DFT results

ordered Ge<sub>0.5</sub>Si<sub>0.5</sub>O<sub>2</sub> (space group No. 4) (+1% axial strain in the [100] direction) was studied in MACE-MPA-0+D3(BJ) (machine-learned potential), where its E<sub>strain</sub> equals 0.213 meV per atom and its axial stress under uniaxial loading (tensile positive) equals 0.435 GPa.
Within vdW-DF-cx, ZnSnO<sub>2</sub> (space group No. 99) (at 1.5 GPa) is found to have a volume of 15.4 A^3/atom.
GaGe<sub>2</sub>SbS<sub>5</sub> (space group No. 156) was studied in rev-vdW-DF2, where its crystallographic density D<sub>x</sub> equals 4.422 g/cm^3, its mean NN distance equals 2.607 Å, its lattice parameter along the a axis equals 3.767 Å, its unit cell dimension c equals 15.19 Å and its mean first-shell distance ⟨R⟩ for the S site equals 2.675 Å.
Within DFT (PBEsol), CrMnTe<sub>2</sub> (space group No. 51) (Pmma before structural optimization) is found to have a volume of 21.0 A^3/atom.
MgSn<sub>2</sub>GeO<sub>4</sub> (space group No. 8) was studied in rev-vdW-DF2, where its lattice parameter along the a axis equals 5.446 Å, its unit cell dimension b equals 5.428 Å, its unit cell dimension c equals 9.525 Å, its crystallographic density D<sub>x</sub> equals 4.867 g/cm^3, its mean NN distance equals 2.033 Å and its cell angle beta (conventional cell) equals 105.1 °.
Within rev-vdW-DF2, Ge2SbBiS5 (space group P3m1) is found to have a ΔE<sub>f</sub> of -0.38 eV per atom.
Within DFT (PBEsol), γ-trilithium phosphate (under biaxial strain of -1% in the (001) plane) is found to have an E<sub>strain</sub> of 1.286 meV per atom and a ⟨σ<sub>∥</sub>⟩ (tension positive) of -1.675 GPa.
Within DFT (PBE), TaRuO4 (space group Cmmm) is found to have a volume of 11.5 A^3/atom.